Relaxed structures from a DFT study of the reaction O-H* + Si2Cl6 → O-Si(SiCl3)Cl2* + HCl (first ligand exchange; SiCl3 = trichlorosilyl) on amorphous HfO2 with 6.7 OH per nm²

They can include metastable forms, forms that only their symmetry keeps from distorting, and reference structures, such as a clean host or a free molecule. Many lattices were held, and may come from another functional. Learned potentials proposed many of the starting structures, and made any amorphous part.

A slab (6 Cl, 14 H, 28 Hf, 63 O and 2 Si atoms), relaxed in r2SCAN+rVV10 with the first 49 atoms held:
113
Lattice="11.0452 0 0 -0.3012 10.8186 0 0 0 30" pbc="T T F"
H 3.936 6.808 6
O 4.146 7.474 6.655
H 0.503 1.544 7.021
H 2.618 3.776 7.006
O 1.034 0.885 7.479
O 1.971 3.436 7.627
H 6.892 8.544 7.691
O 1.544 9.102 7.87
O 9.528 8.735 8.066
Hf 3.057 7.979 8.209
H 4.377 10.627 8.22
O 2.018 6.307 8.3
O 4.565 9.685 8.312
O 6.901 8.256 8.61
Hf -0.088 9.996 8.558
O 10.165 4.413 8.75
Hf 2.333 1.742 8.914
O 4.261 1.958 8.916
Hf 1.026 4.792 8.981
H 6.879 6.044 8.958
O 9.872 0.572 9.287
O 6.962 5.309 9.578
O 7.57 2.533 9.751
Hf 8.725 8.243 9.782
O 1.72 0.124 9.932
Hf 5.617 9.168 10.042
O 1.548 3.061 10.13
Hf 8.717 4.309 10.109
O 3.958 7.954 10.117
Hf 5.618 2.347 10.356
O 9.403 6.454 10.39
O 10.53 9.066 10.431
O 5.564 0.263 10.567
Hf 8.797 1.012 10.78
O 7.66 9.826 10.836
O 0.983 5.385 10.872
O 5.046 4.194 10.951
O 6.887 7.56 10.973
O 9.74 2.813 11.216
Hf 6.206 5.764 11.69
O 1.466 8.172 11.661
Hf 0.732 10.249 11.7
Hf -0.152 6.857 11.828
Hf 0.517 3.438 11.92
O 7.726 4.499 11.956
O 4.279 2.08 12.061
O 6.846 1.814 12.203
Hf 3.387 7.977 12.179
O 5.192 9.052 12.168
O 9.959 0.171 12.259
O 0.983 1.476 12.334
O 4.18 6.12 12.328
Hf 5.167 0.307 12.642
O 10.288 5.037 12.575
O 2.8 10.18 12.558
Hf 4.017 4.002 12.757
O 9.397 8.119 12.804
Hf 7.375 8.676 12.769
O 2.08 3.879 13.155
O 6.788 6.842 13.484
O 6.694 10.446 13.513
Hf 7.487 3.125 13.596
O 5.783 4.254 13.559
O 0.451 9.919 13.729
O 0.406 6.867 13.887
Hf 10.782 1.063 13.98
O -0.081 3.154 14.2
O 8.853 1.728 14.284
O 3.028 8.13 14.25
O 4.432 0.19 14.534
Hf 10.237 5.153 14.558
O 8.283 4.71 14.776
H 5.787 4.866 14.797
Hf 10.155 8.614 14.75
Hf 2.257 10.105 14.756
O 7.877 8.728 14.921
O 6.521 1.876 15.021
O 3.204 5.239 14.952
O 1.56 1.239 15.061
Hf 1.845 3.323 15.145
Hf 7.897 0.15 15.172
O 3.893 2.915 15.242
Hf 7.458 6.626 15.416
Hf 1.91 6.826 15.362
O 9.603 10.517 15.37
O 9.492 6.843 15.531
O 5.86 5.301 15.737
O 0.762 5.046 15.794
O 0.985 8.632 15.839
Hf 4.912 1.396 16.09
Hf 4.173 4.753 16.682
H 5.841 8.53 16.723
O 3.129 10.731 16.684
O 6.57 0.093 16.797
O 6.091 7.605 16.864
O 2.946 6.458 17.146
O 2.412 3.6 17.204
O 5.115 2.964 17.543
H 2.665 10.606 17.518
H 6.464 10.398 17.613
H 1.738 4.118 17.662
Cl 8.014 5.877 17.92
H 3.208 7.069 17.862
H 5.91 3.076 18.078
O 5.173 5.741 18.351
Si 6.176 7.229 18.585
Cl 7.564 9.039 18.831
Cl 4.398 8.461 19.016
H 5.298 5.18 19.14
Si 6.712 6.698 20.834
Cl 6.011 4.74 21.162
Cl 8.699 6.654 21.278
Cl 5.804 7.871 22.23

A slab (6 Cl, 14 H, 28 Hf, 63 O and 2 Si atoms), relaxed in r2SCAN+rVV10 with the first 49 atoms held:
113
Lattice="11.0452 0 0 -0.3012 10.8186 0 0 0 30" pbc="T T F"
H 3.936 6.808 6
O 4.146 7.474 6.655
H 0.503 1.544 7.021
H 2.618 3.776 7.006
O 1.034 0.885 7.479
O 1.971 3.436 7.627
H 6.892 8.544 7.691
O 1.544 9.102 7.87
O 9.528 8.735 8.066
Hf 3.057 7.979 8.209
H 4.377 10.627 8.22
O 2.018 6.307 8.3
O 4.565 9.685 8.312
O 6.901 8.256 8.61
Hf -0.088 9.996 8.558
O 10.165 4.413 8.75
Hf 2.333 1.742 8.914
O 4.261 1.958 8.916
Hf 1.026 4.792 8.981
H 6.879 6.044 8.958
O 9.872 0.572 9.287
O 6.962 5.309 9.578
O 7.57 2.533 9.751
Hf 8.725 8.243 9.782
O 1.72 0.124 9.932
Hf 5.617 9.168 10.042
O 1.548 3.061 10.13
Hf 8.717 4.309 10.109
O 3.958 7.954 10.117
Hf 5.618 2.347 10.356
O 9.403 6.454 10.39
O 10.53 9.066 10.431
O 5.564 0.263 10.567
Hf 8.797 1.012 10.78
O 7.66 9.826 10.836
O 0.983 5.385 10.872
O 5.046 4.194 10.951
O 6.887 7.56 10.973
O 9.74 2.813 11.216
Hf 6.206 5.764 11.69
O 1.466 8.172 11.661
Hf 0.732 10.249 11.7
Hf -0.152 6.857 11.828
Hf 0.517 3.438 11.92
O 7.726 4.499 11.956
O 4.279 2.08 12.061
O 6.846 1.814 12.203
Hf 3.387 7.977 12.179
O 5.192 9.052 12.168
O 9.946 0.187 12.255
O 0.991 1.487 12.345
O 4.185 6.128 12.355
O 2.779 10.181 12.547
O 10.272 5.046 12.565
Hf 5.194 0.312 12.655
Hf 4.036 3.96 12.821
O 9.396 8.114 12.824
Hf 7.381 8.709 12.758
O 2.061 4.042 13.151
O 6.791 6.864 13.438
Hf 7.448 3.123 13.605
O 5.798 4.344 13.633
O 6.715 10.449 13.57
O 0.434 9.904 13.717
O 0.401 6.851 13.897
Hf 10.736 1.068 13.974
O -0.087 3.16 14.15
O 2.991 8.123 14.25
O 8.816 1.753 14.409
O 4.434 0.062 14.525
Hf 10.259 5.137 14.545
Hf 2.231 10.079 14.733
O 3.815 2.831 14.807
O 8.284 4.731 14.778
Hf 10.155 8.611 14.767
O 6.435 1.876 14.935
H 5.694 5.079 14.943
O 7.854 8.675 14.934
O 1.492 1.246 15.076
Hf 1.848 3.317 15.084
O 3.242 5.304 15.138
Hf 7.862 0.137 15.291
Hf 7.513 6.611 15.289
O 9.582 10.498 15.274
Hf 1.885 6.814 15.362
O 9.524 6.808 15.582
O 0.761 5.004 15.8
Hf 4.771 1.468 15.941
O 5.823 5.55 15.858
O 0.961 8.634 15.85
O 3.304 0.017 16.669
O 6.33 0.238 16.756
Hf 4.16 4.925 16.921
O 2.528 3.5 17.14
H 2.621 0.208 17.32
O 5.098 3.055 17.348
O 2.775 6.568 17.267
O 7.481 7.167 17.471
H 6.162 10.514 17.543
H 7.761 8.186 17.577
H 1.795 3.85 17.663
H 5.942 3.147 17.808
Cl 8.342 9.837 17.9
H 2.646 7.085 18.065
Cl 8.082 4.31 18.184
O 4.949 5.632 18.602
Si 8.133 6.288 18.707
Cl 10.113 6.738 18.911
H 4.771 6.486 19.004
Cl 5.613 8.14 20.522
Si 7.093 6.736 20.765
Cl 6.333 5.062 21.617
Cl 8.462 7.54 22.034

A slab (6 Cl, 14 H, 28 Hf, 63 O and 2 Si atoms), relaxed in r2SCAN+rVV10 with the first 49 atoms held:
113
Lattice="11.0452 0 0 -0.3012 10.8186 0 0 0 30" pbc="T T F"
H 3.936 6.808 6
O 4.146 7.474 6.655
H 0.503 1.544 7.021
H 2.618 3.776 7.006
O 1.034 0.885 7.479
O 1.971 3.436 7.627
H 6.892 8.544 7.691
O 1.544 9.102 7.87
O 9.528 8.735 8.066
Hf 3.057 7.979 8.209
H 4.377 10.627 8.22
O 2.018 6.307 8.3
O 4.565 9.685 8.312
O 6.901 8.256 8.61
Hf -0.088 9.996 8.558
O 10.165 4.413 8.75
Hf 2.333 1.742 8.914
O 4.261 1.958 8.916
Hf 1.026 4.792 8.981
H 6.879 6.044 8.958
O 9.872 0.572 9.287
O 6.962 5.309 9.578
O 7.57 2.533 9.751
Hf 8.725 8.243 9.782
O 1.72 0.124 9.932
Hf 5.617 9.168 10.042
O 1.548 3.061 10.13
Hf 8.717 4.309 10.109
O 3.958 7.954 10.117
Hf 5.618 2.347 10.356
O 9.403 6.454 10.39
O 10.53 9.066 10.431
O 5.564 0.263 10.567
Hf 8.797 1.012 10.78
O 7.66 9.826 10.836
O 0.983 5.385 10.872
O 5.046 4.194 10.951
O 6.887 7.56 10.973
O 9.74 2.813 11.216
Hf 6.206 5.764 11.69
O 1.466 8.172 11.661
Hf 0.732 10.249 11.7
Hf -0.152 6.857 11.828
Hf 0.517 3.438 11.92
O 7.726 4.499 11.956
O 4.279 2.08 12.061
O 6.846 1.814 12.203
Hf 3.387 7.977 12.179
O 5.192 9.052 12.168
O 9.965 0.184 12.253
O 0.999 1.488 12.347
O 4.184 6.126 12.35
Hf 5.178 0.306 12.644
O 10.274 5.042 12.569
O 2.785 10.188 12.556
Hf 4.037 3.963 12.817
O 9.399 8.117 12.827
Hf 7.379 8.681 12.759
O 2.067 4.018 13.147
O 6.789 6.858 13.454
O 6.725 10.452 13.508
Hf 7.46 3.144 13.587
O 5.799 4.335 13.618
O 0.439 9.912 13.725
O 0.412 6.851 13.891
Hf 10.764 1.069 13.978
O -0.07 3.157 14.166
O 3 8.12 14.247
O 8.838 1.759 14.332
O 4.47 0.04 14.537
Hf 10.261 5.142 14.551
Hf 2.245 10.084 14.746
O 8.288 4.734 14.801
Hf 10.162 8.62 14.768
O 6.473 1.872 14.938
O 3.841 2.814 14.855
H 5.681 5.086 14.92
O 7.855 8.699 14.951
O 1.519 1.235 15.079
Hf 1.862 3.324 15.096
O 3.227 5.27 15.115
Hf 7.869 0.164 15.191
O 9.578 10.515 15.33
Hf 7.522 6.619 15.352
Hf 1.899 6.809 15.359
O 9.543 6.824 15.565
O 0.763 5.011 15.802
O 5.805 5.533 15.838
O 0.972 8.638 15.847
Hf 4.82 1.449 15.953
O 3.351 0.007 16.681
O 6.468 0.217 16.763
Hf 4.169 4.882 16.91
O 2.5 3.508 17.153
O 2.826 6.566 17.24
H 2.687 0.2 17.352
O 5.092 3.005 17.371
O 7.519 6.941 17.464
H 6.226 10.423 17.506
H 1.773 3.9 17.655
H 7.964 8.342 17.811
H 5.89 3.116 17.906
H 2.709 7.063 18.053
Cl 8.048 4.015 18.226
Cl 8.412 9.564 18.255
O 4.921 5.522 18.62
Si 8.135 6.037 18.645
Cl 10.153 6.385 18.844
H 4.815 6.37 19.057
Cl 5.723 7.933 20.588
Si 7.186 6.49 20.749
Cl 6.397 4.831 21.616
Cl 8.597 7.251 22.003

A slab (6 Cl, 14 H, 28 Hf, 63 O and 2 Si atoms), relaxed in r2SCAN+rVV10 with the first 49 atoms held:
113
Lattice="11.0452 0 0 -0.3012 10.8186 0 0 0 30" pbc="T T F"
H 3.936 6.808 6
O 4.147 7.473 6.655
H 0.503 1.544 7.021
H 2.618 3.776 7.005
O 1.034 0.885 7.479
O 1.971 3.436 7.627
H 6.892 8.544 7.691
O 1.544 9.102 7.87
O 9.528 8.735 8.066
Hf 3.057 7.979 8.209
H 4.377 10.627 8.22
O 2.018 6.307 8.3
O 4.565 9.685 8.312
O 6.901 8.257 8.61
Hf -0.088 9.996 8.559
O 10.165 4.413 8.75
Hf 2.333 1.742 8.914
O 4.261 1.958 8.916
Hf 1.026 4.792 8.981
H 6.879 6.044 8.958
O 9.872 0.572 9.287
O 6.962 5.309 9.578
O 7.571 2.533 9.751
Hf 8.725 8.243 9.782
O 1.72 0.124 9.932
Hf 5.617 9.168 10.042
O 1.548 3.061 10.13
Hf 8.717 4.309 10.109
O 3.958 7.954 10.117
Hf 5.618 2.347 10.356
O 9.403 6.454 10.389
O 10.53 9.066 10.431
O 5.564 0.263 10.567
Hf 8.797 1.012 10.78
O 7.66 9.826 10.836
O 0.983 5.385 10.872
O 5.046 4.194 10.951
O 6.887 7.56 10.973
O 9.74 2.813 11.216
Hf 6.206 5.764 11.69
O 1.466 8.172 11.661
Hf 0.733 10.249 11.7
Hf -0.152 6.857 11.828
Hf 0.517 3.438 11.92
O 7.726 4.499 11.956
O 4.279 2.079 12.061
O 6.846 1.814 12.203
Hf 3.387 7.977 12.179
O 5.192 9.052 12.168
O 9.968 0.185 12.253
O 1.001 1.49 12.346
O 4.196 6.132 12.355
Hf 5.172 0.307 12.645
O 10.285 5.046 12.591
O 2.79 10.193 12.567
Hf 4.041 3.955 12.823
O 9.408 8.124 12.821
Hf 7.386 8.682 12.757
O 2.07 4.011 13.127
O 6.828 6.847 13.476
O 6.729 10.458 13.474
Hf 7.467 3.157 13.577
O 5.805 4.349 13.624
O 0.442 9.923 13.725
O 0.398 6.863 13.91
Hf 10.775 1.076 13.978
O -0.057 3.167 14.178
O 3.009 8.109 14.238
O 8.85 1.78 14.311
O 4.5 0.032 14.554
Hf 10.266 5.158 14.58
O 3.855 2.778 14.782
O 8.294 4.743 14.783
Hf 10.163 8.63 14.76
Hf 2.254 10.088 14.751
O 6.477 1.867 14.926
H 5.687 5.086 14.901
O 7.866 8.722 14.926
Hf 7.867 0.186 15.148
O 1.529 1.232 15.077
Hf 1.87 3.335 15.08
O 3.195 5.209 15.096
O 9.572 10.533 15.334
Hf 7.514 6.628 15.374
Hf 1.917 6.819 15.37
O 9.528 6.857 15.608
O 0.781 5.008 15.827
O 5.786 5.561 15.819
O 0.991 8.651 15.828
Hf 4.816 1.475 15.95
O 3.378 0.01 16.682
O 6.55 0.179 16.771
Hf 4.183 4.877 16.89
O 2.685 3.332 17.088
O 3.007 6.68 17.128
H 6.468 8.502 17.246
O 5.32 3.081 17.281
O 6.878 7.623 17.304
H 2.74 0.133 17.392
H 6.257 3.25 17.449
H 6.333 10.599 17.656
H 2.126 3.397 17.871
Cl 8.09 5.329 17.923
H 3.003 7.043 18.019
Cl 10.151 9.737 18.266
O 4.394 5.428 18.773
Cl 0.161 6.672 18.838
Si 7.557 7.332 18.853
Si 9.749 8.024 19.313
H 4.992 5.025 19.409
Cl 6.77 9.358 19.454
Cl 6.753 6.436 20.529
Cl 9.904 8.425 21.301

A slab (6 Cl, 14 H, 28 Hf, 63 O and 2 Si atoms), relaxed in r2SCAN+rVV10 with the first 49 atoms held:
113
Lattice="11.0452 0 0 -0.3012 10.8186 0 0 0 30" pbc="T T F"
H 3.936 6.808 6
O 4.147 7.473 6.655
H 0.503 1.544 7.021
H 2.618 3.776 7.005
O 1.034 0.885 7.479
O 1.971 3.436 7.627
H 6.892 8.544 7.691
O 1.544 9.102 7.87
O 9.528 8.735 8.066
Hf 3.057 7.979 8.209
H 4.377 10.627 8.22
O 2.018 6.307 8.3
O 4.565 9.685 8.312
O 6.901 8.257 8.61
Hf -0.088 9.996 8.559
O 10.165 4.413 8.75
Hf 2.333 1.742 8.914
O 4.261 1.958 8.916
Hf 1.026 4.792 8.981
H 6.879 6.044 8.958
O 9.872 0.572 9.287
O 6.962 5.309 9.578
O 7.571 2.533 9.751
Hf 8.725 8.243 9.782
O 1.72 0.124 9.932
Hf 5.617 9.168 10.042
O 1.548 3.061 10.13
Hf 8.717 4.309 10.109
O 3.958 7.954 10.117
Hf 5.618 2.347 10.356
O 9.403 6.454 10.389
O 10.53 9.066 10.431
O 5.564 0.263 10.567
Hf 8.797 1.012 10.78
O 7.66 9.826 10.836
O 0.983 5.385 10.872
O 5.046 4.194 10.951
O 6.887 7.56 10.973
O 9.74 2.813 11.216
Hf 6.206 5.764 11.69
O 1.466 8.172 11.661
Hf 0.733 10.249 11.7
Hf -0.152 6.857 11.828
Hf 0.517 3.438 11.92
O 7.726 4.499 11.956
O 4.279 2.079 12.061
O 6.846 1.814 12.203
Hf 3.387 7.977 12.179
O 5.192 9.052 12.168
O 9.955 0.169 12.251
O 0.981 1.473 12.329
O 4.167 6.113 12.324
Hf 5.178 0.304 12.646
O 10.288 5.037 12.575
O 2.799 10.174 12.556
Hf 4.019 4.004 12.752
O 9.405 8.101 12.82
Hf 7.378 8.68 12.763
O 2.083 3.861 13.159
O 6.758 6.859 13.449
O 6.694 10.441 13.541
Hf 7.462 3.114 13.614
O 5.768 4.271 13.594
O 0.449 9.901 13.724
O 0.418 6.851 13.896
Hf 10.764 1.06 13.966
O 10.955 3.149 14.191
O 8.834 1.723 14.314
O 3.021 8.116 14.25
O 4.417 0.177 14.531
Hf 10.245 5.139 14.558
Hf 2.248 10.093 14.746
O 8.278 4.711 14.8
H 5.705 5.043 14.801
Hf 10.16 8.608 14.779
O 7.884 8.701 14.901
O 6.5 1.861 15.017
O 3.184 5.222 14.965
O 1.548 1.232 15.059
Hf 1.829 3.309 15.144
Hf 7.9 0.116 15.217
O 3.882 2.916 15.279
O 9.611 10.516 15.31
Hf 7.509 6.625 15.37
Hf 1.904 6.82 15.366
O 9.525 6.813 15.566
O 5.785 5.478 15.737
O 0.758 5.028 15.799
O 0.994 8.626 15.848
Hf 4.901 1.363 16.09
Hf 4.155 4.68 16.671
O 3.097 10.721 16.696
O 6.518 0.114 16.8
O 2.382 3.586 17.223
O 2.981 6.435 17.155
O 7.263 6.943 17.369
O 5.144 2.943 17.524
H 6.283 10.286 17.522
H 2.518 10.727 17.466
H 1.699 4.102 17.67
H 5.856 6.273 17.94
H 3.11 6.918 17.977
Cl 8.666 9.387 17.977
H 5.911 3.037 18.101
O 5.163 5.676 18.364
Cl 10.235 6.824 18.75
Si 8.199 7.196 18.681
H 5.744 5.2 19.002
Cl 7.811 5.054 19.485
Cl 5.413 9.188 19.477
Si 7.018 8.24 20.425
Cl 8.078 9.641 21.447
Cl 6.135 7.028 21.809

A slab (6 Cl, 14 H, 28 Hf, 63 O and 2 Si atoms), relaxed in r2SCAN+rVV10 with the first 49 atoms held:
113
Lattice="11.0452 0 0 -0.3012 10.8186 0 0 0 30" pbc="T T F"
H 3.936 6.808 6
O 4.147 7.473 6.655
H 0.503 1.544 7.021
H 2.618 3.776 7.005
O 1.034 0.885 7.479
O 1.971 3.436 7.627
H 6.892 8.544 7.691
O 1.544 9.102 7.87
O 9.528 8.735 8.066
Hf 3.057 7.979 8.209
H 4.377 10.627 8.22
O 2.018 6.307 8.3
O 4.565 9.685 8.312
O 6.901 8.257 8.61
Hf -0.088 9.996 8.559
O 10.165 4.413 8.75
Hf 2.333 1.742 8.914
O 4.261 1.958 8.916
Hf 1.026 4.792 8.981
H 6.879 6.044 8.958
O 9.872 0.572 9.287
O 6.962 5.309 9.578
O 7.571 2.533 9.751
Hf 8.725 8.243 9.782
O 1.72 0.124 9.932
Hf 5.617 9.168 10.042
O 1.548 3.061 10.13
Hf 8.717 4.309 10.109
O 3.958 7.954 10.117
Hf 5.618 2.347 10.356
O 9.403 6.454 10.389
O 10.53 9.066 10.431
O 5.564 0.263 10.567
Hf 8.797 1.012 10.78
O 7.66 9.826 10.836
O 0.983 5.385 10.872
O 5.046 4.194 10.951
O 6.887 7.56 10.973
O 9.74 2.813 11.216
Hf 6.206 5.764 11.69
O 1.466 8.172 11.661
Hf 0.733 10.249 11.7
Hf -0.152 6.857 11.828
Hf 0.517 3.438 11.92
O 7.726 4.499 11.956
O 4.279 2.079 12.061
O 6.846 1.814 12.203
Hf 3.387 7.977 12.179
O 5.192 9.052 12.168
O 9.977 0.158 12.248
O 0.99 1.48 12.339
O 4.174 6.112 12.327
Hf 5.16 0.301 12.63
O 10.298 5.037 12.594
O 2.798 10.174 12.552
Hf 7.381 8.695 12.745
Hf 4.026 4.005 12.766
O 9.407 8.09 12.791
O 2.088 3.877 13.159
O 6.736 6.883 13.466
O 6.69 10.459 13.488
Hf 7.487 3.131 13.601
O 5.778 4.252 13.601
O 0.456 9.905 13.729
O 0.39 6.871 13.919
Hf 10.8 1.062 13.981
O 8.865 1.72 14.213
O -0.067 3.156 14.229
O 3.019 8.111 14.243
O 4.436 0.157 14.524
Hf 10.231 5.154 14.583
Hf 10.159 8.593 14.746
O 8.285 4.695 14.81
O 7.943 8.763 14.836
Hf 2.256 10.088 14.755
H 5.796 4.875 14.911
O 3.2 5.199 15.012
Hf 7.922 0.144 15.136
O 1.577 1.226 15.069
O 6.58 1.874 15.089
Hf 1.865 3.332 15.16
O 3.906 2.866 15.296
Hf 7.425 6.692 15.377
Hf 1.931 6.803 15.377
O 9.632 10.52 15.377
O 9.465 6.838 15.62
O 0.753 5.05 15.823
O 5.879 5.317 15.834
O 0.995 8.623 15.859
Hf 4.938 1.331 16.081
O 3.133 10.69 16.703
O 6.241 10.712 16.699
Hf 4.192 4.67 16.795
O 6.665 7.62 16.982
H 6.136 9.786 16.991
O 2.358 3.577 17.243
O 2.964 6.452 17.165
Cl 9.167 2.394 17.334
H 6.066 7.104 17.547
H 2.533 10.783 17.45
O 5.07 2.814 17.595
H 1.688 4.145 17.645
H 3.171 6.904 17.988
Cl 0.376 0.111 18.294
H 5.606 2.814 18.392
O 4.917 5.54 18.48
Si 10.103 1.512 18.928
H 5.628 5.179 19.015
Cl 7.758 9.457 19.403
Cl 0.004 2.971 19.981
Si 8.51 0.423 20.24
Cl 6.819 1.571 20.384
Cl 9.264 0.155 22.109

A slab (6 Cl, 14 H, 28 Hf, 63 O and 2 Si atoms), relaxed in r2SCAN+rVV10 with the first 49 atoms held:
113
Lattice="11.0452 0 0 -0.3012 10.8186 0 0 0 30" pbc="T T F"
H 3.936 6.808 6
O 4.146 7.474 6.655
H 0.503 1.544 7.021
H 2.618 3.776 7.006
O 1.034 0.885 7.479
O 1.971 3.436 7.627
H 6.892 8.544 7.691
O 1.544 9.102 7.87
O 9.528 8.735 8.066
Hf 3.057 7.979 8.209
H 4.377 10.627 8.22
O 2.018 6.307 8.3
O 4.565 9.685 8.312
O 6.901 8.256 8.61
Hf -0.088 9.996 8.558
O 10.165 4.413 8.75
Hf 2.333 1.742 8.914
O 4.261 1.958 8.916
Hf 1.026 4.792 8.981
H 6.879 6.044 8.958
O 9.872 0.572 9.287
O 6.962 5.309 9.578
O 7.57 2.533 9.751
Hf 8.725 8.243 9.782
O 1.72 0.124 9.932
Hf 5.617 9.168 10.042
O 1.548 3.061 10.13
Hf 8.717 4.309 10.109
O 3.958 7.954 10.117
Hf 5.618 2.347 10.356
O 9.403 6.454 10.39
O 10.53 9.066 10.431
O 5.564 0.263 10.567
Hf 8.797 1.012 10.78
O 7.66 9.826 10.836
O 0.983 5.385 10.872
O 5.046 4.194 10.951
O 6.887 7.56 10.973
O 9.74 2.813 11.216
Hf 6.206 5.764 11.69
O 1.466 8.172 11.661
Hf 0.732 10.249 11.7
Hf -0.152 6.857 11.828
Hf 0.517 3.438 11.92
O 7.726 4.499 11.956
O 4.279 2.08 12.061
O 6.846 1.814 12.203
Hf 3.387 7.977 12.179
O 5.192 9.052 12.168
O 9.963 0.171 12.251
O 0.986 1.476 12.332
O 4.179 6.117 12.328
Hf 5.163 0.301 12.638
O 10.296 5.038 12.584
O 2.798 10.183 12.554
Hf 4.023 4.002 12.771
O 9.408 8.106 12.827
Hf 7.392 8.687 12.754
O 2.082 3.878 13.152
O 6.782 6.856 13.451
O 6.707 10.452 13.499
Hf 7.477 3.124 13.596
O 5.782 4.276 13.593
O 0.449 9.906 13.728
O 0.401 6.863 13.909
Hf 10.786 1.067 13.974
O -0.071 3.156 14.209
O 3.025 8.123 14.237
O 8.854 1.739 14.28
O 4.446 0.147 14.535
Hf 10.259 5.146 14.571
O 8.282 4.734 14.75
H 5.733 5.019 14.794
Hf 10.171 8.607 14.798
Hf 2.254 10.097 14.752
O 7.877 8.709 14.902
O 6.539 1.863 15.037
O 3.206 5.218 14.968
O 1.566 1.231 15.061
Hf 1.862 3.331 15.15
Hf 7.9 0.142 15.164
O 3.9 2.888 15.216
Hf 7.498 6.621 15.339
O 9.606 10.525 15.331
Hf 1.935 6.811 15.363
O 9.507 6.814 15.605
O 5.822 5.474 15.725
O 0.782 5.039 15.802
O 1.002 8.633 15.844
Hf 4.907 1.38 16.072
Hf 4.208 4.724 16.737
O 3.115 10.735 16.701
O 6.556 0.054 16.779
O 3.047 6.518 17.099
O 2.439 3.585 17.218
O 6.986 7.217 17.391
H 6.21 10.102 17.359
O 5.187 2.934 17.504
H 2.524 10.769 17.461
H 1.763 4.057 17.723
H 6.194 6.647 17.723
Cl 9.048 8.99 17.93
H 5.996 3.068 18.012
H 3.159 6.94 17.957
Cl 8.335 4.954 18.185
O 5.079 5.662 18.332
Si 8.173 7.158 18.677
H 5.56 5.23 19.044
Cl 0.643 6.239 18.971
Si 10.032 6.8 20.082
Cl 6.844 7.584 20.224
Cl 10.578 8.475 21.127
Cl 9.704 5.319 21.454

A slab (6 Cl, 14 H, 28 Hf, 63 O and 2 Si atoms), relaxed in r2SCAN+rVV10 with the first 49 atoms held:
113
Lattice="11.0452 0 0 -0.3012 10.8186 0 0 0 30" pbc="T T F"
H 3.936 6.808 6
O 4.147 7.473 6.655
H 0.503 1.544 7.021
H 2.618 3.776 7.005
O 1.034 0.885 7.479
O 1.971 3.436 7.627
H 6.892 8.544 7.691
O 1.544 9.102 7.87
O 9.528 8.735 8.066
Hf 3.057 7.979 8.209
H 4.377 10.627 8.22
O 2.018 6.307 8.3
O 4.565 9.685 8.312
O 6.901 8.257 8.61
Hf -0.088 9.996 8.559
O 10.165 4.413 8.75
Hf 2.333 1.742 8.914
O 4.261 1.958 8.916
Hf 1.026 4.792 8.981
H 6.879 6.044 8.958
O 9.872 0.572 9.287
O 6.962 5.309 9.578
O 7.571 2.533 9.751
Hf 8.725 8.243 9.782
O 1.72 0.124 9.932
Hf 5.617 9.168 10.042
O 1.548 3.061 10.13
Hf 8.717 4.309 10.109
O 3.958 7.954 10.117
Hf 5.618 2.347 10.356
O 9.403 6.454 10.389
O 10.53 9.066 10.431
O 5.564 0.263 10.567
Hf 8.797 1.012 10.78
O 7.66 9.826 10.836
O 0.983 5.385 10.872
O 5.046 4.194 10.951
O 6.887 7.56 10.973
O 9.74 2.813 11.216
Hf 6.206 5.764 11.69
O 1.466 8.172 11.661
Hf 0.733 10.249 11.7
Hf -0.152 6.857 11.828
Hf 0.517 3.438 11.92
O 7.726 4.499 11.956
O 4.279 2.079 12.061
O 6.846 1.814 12.203
Hf 3.387 7.977 12.179
O 5.192 9.052 12.168
O 9.961 0.171 12.258
O 0.984 1.476 12.334
O 4.179 6.119 12.325
Hf 5.168 0.307 12.641
O 10.289 5.037 12.575
O 2.8 10.18 12.558
Hf 4.015 4.004 12.751
O 9.398 8.119 12.804
Hf 7.375 8.675 12.768
O 2.081 3.87 13.156
O 6.787 6.84 13.482
O 6.694 10.446 13.512
Hf 7.486 3.124 13.598
O 5.777 4.248 13.56
O 0.451 9.917 13.728
O 0.405 6.867 13.887
Hf 10.784 1.063 13.979
O -0.08 3.154 14.204
O 3.029 8.128 14.247
O 8.853 1.727 14.281
O 4.431 0.197 14.534
Hf 10.236 5.153 14.558
O 8.281 4.711 14.773
H 5.779 4.87 14.793
Hf 10.156 8.612 14.751
Hf 2.258 10.107 14.754
O 7.876 8.728 14.921
O 6.524 1.872 15.027
O 3.2 5.23 14.952
O 1.564 1.238 15.059
Hf 1.845 3.326 15.15
Hf 7.899 0.149 15.171
O 3.893 2.914 15.269
Hf 7.456 6.625 15.416
Hf 1.912 6.826 15.361
O 9.604 10.517 15.369
O 9.491 6.842 15.531
O 5.852 5.306 15.732
O 0.76 5.049 15.794
O 0.986 8.631 15.838
Hf 4.917 1.391 16.098
Hf 4.173 4.743 16.683
H 5.853 8.528 16.737
O 3.136 10.72 16.683
O 6.577 0.083 16.8
O 6.096 7.6 16.872
O 2.953 6.459 17.141
O 2.403 3.607 17.212
H 2.684 10.576 17.521
O 5.119 2.959 17.553
H 6.474 10.39 17.617
H 1.732 4.13 17.67
Cl 8.015 5.853 17.91
H 3.212 7.064 17.862
H 5.904 3.069 18.102
O 5.168 5.734 18.352
Si 6.181 7.214 18.591
Cl 7.573 9.016 18.842
Cl 4.41 8.448 19.035
H 5.306 5.161 19.13
Si 6.731 6.639 20.827
Cl 6.067 4.657 21.103
Cl 8.719 6.606 21.27
Cl 5.804 7.754 22.257
